Crystal, System, Theory, Remark, Result
"θ-TaN(0001), with a full layer of NH in the places of the next N", "Si atom (in C3H9Si; bonded to 3 C, and to N of the surface) of the adsorbed product of the step N-H* + SiMe3(NMe2) → N-SiMe3* + HNMe2, coverage 1.12 per nm²", PBEsol ΔSCF on r2SCAN+rVV10 geometries, "not checked against measurements; an idealized termination; the program warned about the relaxation's electronic state; the slab is probably too thin, so it may be 0.4 eV off; the product may have lower forms; the hole is probably overscreened in this small cell", "core-level Si 2p3/2 binding-energy shift (relative to Si bonded to N and 3 C in gaseous SiMe3(NMe2), after adding the adsorbate-free surface's work function) -2.49 eV"
bare GaN (10-10) substrate, "Si atom (in C4H13N2Si; bonded to H and 2 N, and to N of the surface) of reacted SiH(NMe2)3 (split into C4H13N2Si (on Ga and N) and C2H6N (on Ga)), coverage 1.01 × 10¹⁴ cm⁻²", r2SCAN ΔSCF on r2SCAN+rVV10 geometries, not checked against measurements; other products may be lower, Si 2p3/2 core-level shift with respect to Si with H and 3 N neighbors in free SiH(NMe2)3 0.34 eV; initial-state part of the Si 2p3/2 shift (relative to Si bonded to H and 3 N in gaseous SiH(NMe2)3) 1.78 eV; final-state (screening) part of the Si 2p3/2 shift (relative to Si bonded to H and 3 N in gaseous SiH(NMe2)3) -1.44 eV
Pd(111) (clean surface), "Si atom (bonded to 2 N and 2 C) of intact adsorbed SiMe2(NMe2)2, coverage 0.95 × 10¹⁴ cm⁻²", r2SCAN ΔSCF on r2SCAN+rVV10 geometries, not checked against measurements, "core-level Si 2p3/2 binding-energy shift (relative to Si bonded to 2 N and 2 C in gaseous SiMe2(NMe2)2, after adding the adsorbate-free surface's work function) 0.84 eV; initial-state part of the Si 2p3/2 shift (relative to Si bonded to 2 N and 2 C in gaseous SiMe2(NMe2)2, after adding the adsorbate-free surface's work function) 2.74 eV; final-state (screening) part of the Si 2p3/2 shift (relative to Si bonded to 2 N and 2 C in gaseous SiMe2(NMe2)2, after adding the adsorbate-free surface's work function) -1.90 eV"
bare AlN(10-10), "Si atom (in H2ISi; bonded to 2 H and I, and to N of the surface) of reacted SiH2I2 (split into H2ISi (on Al and N) and I (on Al)), coverage 1.08 per nm²", PBEsol ΔSCF on r2SCAN+rVV10 geometries, not checked against measurements; other products may be lower, chemical shift of the silicon 2p3/2 binding energy relative to Si with 2 H and 2 I neighbours in SiH2I2 vapour -1.66 eV
"silicon (100) surface (2×1) whose dimers each carry one hydrogen atom and one NH2 group, with all the groups on the same side of the row", "Si atom (in ClH2Si; bonded to 2 H and Cl, and to N of the surface) of the adsorbed product of the step N-H* + SiH2Cl2 → N-SiH2Cl* + HCl, coverage 0.85 × 10¹⁴ cm⁻²", HSE06 ΔSCF on r2SCAN+rVV10 geometries, not checked against measurements; the product may have lower forms, chemical shift of the silicon 2p3/2 binding energy relative to Si with 2 H and 2 Cl neighbours in SiH2Cl2 vapour -2.85 eV
"Ru(0001), with a quarter layer of O in hcp hollows (2×2)", "Si atom (in a molecule with no bond to the surface; bonded to O and 3 C) of intact adsorbed SiMe3(OMe), coverage 0.99 per nm²", RPBE ΔSCF on r2SCAN+rVV10 geometries, not checked against measurements; the hole is probably overscreened in this small cell, "core-level Si 2p3/2 binding-energy shift (relative to Si bonded to O and 3 C in gaseous SiMe3(OMe), after adding the adsorbate-free surface's work function) -0.22 eV"
Ir(111) (clean surface), "Si atom (in C8H20N2Si; bonded to 2 N, and to 2 Ir of the surface) of reacted SiH2(NEt2)2 (split into C8H20N2Si (on Ir) and 2 × H (on Ir)), coverage 0.63 × 10¹⁴ cm⁻²", RPBE ΔSCF on r2SCAN+rVV10 geometries, not checked against measurements; other products may be lower, "core-level Si 2p3/2 binding-energy shift (relative to Si bonded to 2 H and 2 N in gaseous SiH2(NEt2)2, after adding the adsorbate-free surface's work function) -0.37 eV"
Au(111) (clean surface), "Si atom (in C3H9Si; bonded to 3 C, and to Au of the surface) of the adsorbed product of the step SiMe3(NMe2) → SiMe3* + NMe2*, coverage 0.86 × 10¹⁴ cm⁻²", RPBE ΔSCF on r2SCAN+rVV10 geometries, not checked against measurements; the real surface's full reconstruction is left out; the product may have lower forms, "core-level Si 2p3/2 binding-energy shift (relative to Si bonded to N and 3 C in gaseous SiMe3(NMe2), after adding the adsorbate-free surface's work function) -1.38 eV"
pristine (0001) facet of β-phase Si3N4, "Si atom (bonded to H and 3 N, and to N of the surface) of intact adsorbed SiH(NMe2)3, coverage 0.67 × 10¹⁴ cm⁻²", r2SCAN ΔSCF on r2SCAN+rVV10 geometries, "not checked against measurements; the surface is metastable, as it has a lower form; at best metastable, as a reacted form is lower", Si 2p3/2 core-level shift with respect to Si with H and 3 N neighbors in free SiH(NMe2)3 1.92 eV; initial-state part of the Si 2p3/2 shift (relative to Si bonded to H and 3 N in gaseous SiH(NMe2)3) 3.29 eV; final-state (screening) part of the Si 2p3/2 shift (relative to Si bonded to H and 3 N in gaseous SiH(NMe2)3) -1.37 eV